Computed values

crystal	space group	system	theory	result	lab value
Bi₄Sb₂Se₃	No. 164	-	PET-MAD-S 1.6+D3(BJ) (machine-learned potential)	minimum optical phonon frequency ω_min at the Γ point (imaginary modes negative) 12.52 cm⁻¹	-
Al₄InP₃As₂	No. 44	-	GGA-PBEsol	minimum optical phonon frequency ω_min at the Γ point (imaginary modes negative) 65.11 cm⁻¹; mean clamped-ion dielectric constant 9.267; long-wavelength index of refraction (isotropic average) 3.044	-
theta-Al₂O₃	-	uniaxial ε_[010] = -1.5%, ε_⊥ = 0	r²SCAN	minimum optical phonon frequency ω_min at the Γ point (imaginary modes negative) 193.9 cm⁻¹; mean clamped-ion dielectric constant 2.966; long-wavelength index of refraction (isotropic average) 1.722	unstrained Al2O3 (phase not stated): electronic permittivity = 3.05, refractive index = 1.76 (mean index)
chalcopyrite GaAgTe₂	-	+2.4% shear deformation between [100] and [001]	PET-OMAD-S+D3(BJ) (machine-learned potential)	minimum optical phonon frequency ω_min at the Γ point (imaginary modes negative) 26.43 cm⁻¹	-
Si₄GeC₃	No. 215	+1.6% biaxial strain in (001), no Poisson relaxation	GGA-PBEsol	minimum optical phonon frequency ω_min at the Γ point (imaginary modes negative) 197.9 cm⁻¹	-
BeCd₂MgS₄	No. 6	-	r²SCAN	minimum optical phonon frequency ω_min at the Γ point (imaginary modes negative) 40.59 cm⁻¹; mean clamped-ion dielectric constant 4.866; long-wavelength index of refraction (isotropic average) 2.206	-
Pb2Ge3	C2/m	-	r²SCAN	minimum optical phonon frequency ω_min at the Γ point (imaginary modes negative) 31.00 cm⁻¹	-
SnAlAgS₄	No. 82	-	GGA-PBEsol	minimum optical phonon frequency ω_min at the Γ point (imaginary modes negative) 58.06 cm⁻¹	-